With DFT-r2SCAN, we obtain for Y2FeTiO6 (#14) an E_form of -3.24 eV/atom.